Calculated properties

Ba2Au5Ge3 (P-4m2), neutral Ba vacancy, 30-atom cell, from the pure elements
functional: r2SCAN meta-GGA
defect formation enthalpy ΔHf: 3.99 eV

At1 Br1 Mg1 (C2/m, #12), atomically thin sheet, 1-layer-thick film
functional: r2SCAN+D4+SOC
energy of cleavage: 0.15 J/m2

Sc-Zr compound ScZr4 (C2/m, #12), neutral hydrogen at an interstitial site, supercell size: 30 atoms
functional: HSEsol
density of states within about 0.4 eV of the Fermi energy: 1.106 states/eV per atom

vanadium boride (VB3) (R-3m, #166), (11-20) face, slab thickness = 7.3 Å
functional: DFT-LDA
remark: doubtful: it includes the strain energy of another functional's geometry
surface formation energy: 3.92 J/m2

TaV2Mn3 (P4/mmm)
functional: SG4
density of states within about 0.2 eV of the Fermi energy: 0.375 states/eV per atom

nickel antimonide (Ni5Sb2) (P-1, #2), gold-for-nickel substitution (site 3 of 4), site fraction 1/20
functional: DFT (PBEsol)
remark: doubtful: the cells may differ in a second way, such as a distortion that only some of them made, so their differences needn't come from the stated change
density of states within about 0.4 eV of the Fermi energy: 0.743 states/eV per atom

gadolinium thallium selenide (GdTlSe2) (R-3m, #166)
functional: r2SCAN meta-GGA
maximum local spin moment: 7.021 μB

indium gallium aluminum antimonide (InGaAl3Sb5) (Imm2, #44), neutral antimony self-interstitial, supercell size: 50 atoms
functional: DFT (PBEsol)
calculated largest Eg near the Fermi energy: 0.399 eV
calculated occupied-unoccupied gap: 0.000 eV

As1 Se3 Sn1 (P63mc, #186), atomically thin sheet, 1-layer-thick film
functional: HSE06+D3(BJ)
remark: doubtful: it includes the strain energy of another functional's geometry
heat of formation: -0.13 eV atom⁻¹

Ni-Ag-Cu-Al compound NiAgCu4Al2 (R3m, #160), neutral aluminum antisite on the copper site (next to 3 Ag, 6 Al, 2 Cu and 3 Ni), supercell size: 32 atoms
functional: r2SCAN meta-GGA
average displacement of first-nearest-neighbor atoms away from the defect site: 0.003 Å
largest displacement magnitude among host-lattice atoms: 0.065 Å

Co-Cu-Al compound Co3CuAl4 (P4/mmm, #123), neutral copper antisite on the aluminum site (8-fold site), 32-atom supercell, elemental reference states
functional: LAK
remark: doubtful: it includes the strain energy of another functional's geometry
defect formation enthalpy ΔHf: 1.79 eV

Ir-Sn compound IrSn2 (Fm-3m, #225), sodium-for-iridium substitution, site fraction 1/8
functional: DFT-LDA
density of states within about 0.4 eV of the Fermi energy: 0.401 states/eV per atom

TlCrOsO6 (P312), (11-20) surface, 7.6 Å film
functional: HISS
electron affinity (EA): 6.46 eV

PtAg3 (C2/m), (010) surface, 7.1 Å film
functional: HSE06 hybrid DFT
density of states within about 0.2 eV of the Fermi energy: 0.201 states/eV per atom

Ba3SrNb2O9 (P-3m1), C substituting for O (6-fold site), 1 in 18
functional: r2SCAN+D3(BJ)
total spin moment per cell: 2 μB
maximum local spin moment: 1.224 μB

potassium chromium oxide (KCrO2) (P63/mmc, #194), (11-20) face, slab thickness = 7.6 Å
functional: DFT-LDA
remark: not the ground state
maximum local spin moment: 3.045 μB

Pd2ZnIn (P4/mmm), Mg substituting for In, 1 in 8
functional: DFT (PBEsol)
density of states within about 0.4 eV of the Fermi energy: 0.373 states/eV per atom

magnesium hafnium oxide (Mg2HfO4) (C2/m, #12)
functional: DFT (PBEsol)
V/N: 12.8 Å³/atom

GaAl4P4As (Imm2), (100) surface, 7.8 Å film
functional: r2SCAN meta-GGA
surface formation energy: 0.98 J/m2

V-Co compound VCo5 (Cmmm, #65), (0 1 0) face, slab thickness = 10.5 Å
functional: vdW-DF-cx
remark: doubtful
magnetization M: 0.72 μB per atom

V-Mo-Ir compound V2MoIr (Fm-3m, #225), zirconium-for-vanadium substitution, site fraction 1/16
functional: r2SCAN meta-GGA
density of states within about 0.4 eV of the Fermi energy: 1.032 states/eV per atom

Ta2WN3 (P31m), Nb substituting for Ta, 1 in 12
functional: r2SCAN meta-GGA
length of lattice vector a: 5.188 Å
c: 2.900 Å
⟨dNN⟩ (dopant site, 6-fold coordination): 2.181 Å
volumetric strain based on volume per atom: 0.052 %

sodium praseodymium oxide (NaPrO2) (I41/amd, #141), (0 0 1) face, slab thickness = 5.4 Å
functional: r2SCAN meta-GGA
electron affinity (EA): 1.64 eV

hexagonal Laves phase HfFe2, (10-10) face, slab thickness = 4.2 Å
functional: r2SCAN+rVV10
remark: doubtful: it includes the strain energy of another functional's geometry
surface formation energy: 2.76 J/m2